Formula; Space group; System; Functional; Remark; Effective mass of electrons [m₀]; measured
trigonal Cd3H4O5; No. 164; -; PBEsol+D3; -; 0.25; -
tetragonal PbTi2SnO6; No. 123; -; PBE; doubtful; 0.69; -
rutile cobalt fluoride; -; -; PBE; "not the ground state; doubtful"; 5.70; -
cubic ordered Sc0.75In0.25N; No. 221; (001) plane strained biaxially by -0.8%; mBJ; doubtful: the result may have an error that comes from the set-up or the analysis; 0.46; -
SnPtS3Se; Ima2; -; r2SCAN; -; 0.44; -
monoclinic GaAl3B2As6; No. 8; -; revPBE; -; 0.22; -
monoclinic Mo4S3Se4Te; No. 8; ε = +1.6% along [010], all other strain components zero; r2SCAN+D3(BJ); -; 0.65; -
rhombohedral YGaO3; No. 155; -; PBE; -; 0.36; -
orthorhombic BaSrHf2O6; No. 38; (001) plane strained biaxially by +2%; mBJ; -; 0.54; -
tetragonal Ba2ZrTiO6; No. 123; (100) plane strained biaxially by -0.5%; PBEsol; doubtful; 0.66; -
BaMgTe2O7; Ama2; -; PBEsol; -; 1.10; -
trigonal Sn3PtS8; No. 164; -; LDA; -; 0.49; -
orthorhombic MgHgZnTe3; No. 44; -; PBEsol; -; 0.07; -
monoclinic In4Ga3As3Sb4; No. 8; -; mBJ; -; 0.04; -
monoclinic Ba2SrTi3O9; No. 6; (001) plane strained biaxially by -2.4%; WC; -; 0.58; -
beta-silicon nitride; -; +2% biaxial strain parallel to (10-10), zero out-of-plane strain; GFN1-xTB (tight binding); -; 1.32; Si3N4 (amorphous): electron mass = 0.5 m_e (film, approximate value)